r2SCAN gives ThIrIn (P-62m) a net magnetization of 0.0 μ_B/atom.

r²SCAN+rVV10 predicts that BaSiH2 (Pnma, #62) has a net magnetization of 0.0 μ_B/atom.

r2SCAN gives ScS (P6_3/mmc, #194) a net magnetization of 0.0 μ_B/atom.

vdW-DF3-opt2 predicts that NaAs4O6Cl (Cm, #8) has a net magnetization of 0.0 μ_B/atom.

r2SCAN gives SrLa2S3F2 (P4/nmm, #129) a net magnetization of 0.0 μ_B/atom.

r2SCAN predicts that BaZn2 (Imma, #74) has a net magnetization of 0.0 μ_B/atom.

r2SCAN predicts that BaRuGe3 (I4mm, #107) has a net magnetization of 0.0 μ_B/atom.

PBEsol predicts that LaPtAgPbSn (P4/nmm, #129) has a net magnetization of 0.0 μ_B/atom.

r²SCAN+D4 gives LaBiO2Te (I4mm) a net magnetization of 0.0 μ_B/atom.

r2SCAN predicts that Mg2ScNbO6 (R3, #146) has a net magnetization of 0.0 μ_B/atom.

r2SCAN predicts that Zr3Ga2 (P4/mbm, #127) has a net magnetization of 0.0 μ_B/atom.

PBE predicts that CsCl-type MgRh has a net magnetization of 0.0 μ_B/atom.

r2SCAN gives HfCu2Si2 (I4/mmm, #139) a net magnetization of 0.0 μ_B/atom.

r²SCAN+rVV10 gives YbThIr (Cmcm, #63) a net magnetization of 0.0 μ_B/atom.

r2SCAN gives Dion–Jacobson RbLaNb2O7 (Imma, #74) a net magnetization of 0.0 μ_B/atom.

r2SCAN predicts that ZnInGaO4 (R3m, #160) has a net magnetization of 0.0 μ_B/atom.

r²SCAN+rVV10 predicts that TiNiSi-type LaPtSn has a net magnetization of 0.0 μ_B/atom.

r2SCAN gives CdZnGeO4 (I2_12_12_1, #24) a net magnetization of 0.0 μ_B/atom.

r2SCAN gives IrCu6Ga (Fm-3m) a net magnetization of 0.0 μ_B/atom.

r2SCAN gives PON (P222_1, #17) a net magnetization of 0.0 μ_B/atom.

r2SCAN gives pyrochlore La2Ce2O7 a net magnetization of 0.0 μ_B/atom.

r²SCAN+rVV10 gives CsZr4N5 (R-3m, #166) a net magnetization of 0.0 μ_B/atom.

r2SCAN gives SrGaSiH (P3m1, #156) a net magnetization of 0.0 μ_B/atom.

r2SCAN gives ErAuIn (P-62m, #189) (remark: 4f moments left out) a net magnetization of 0.0 μ_B/atom.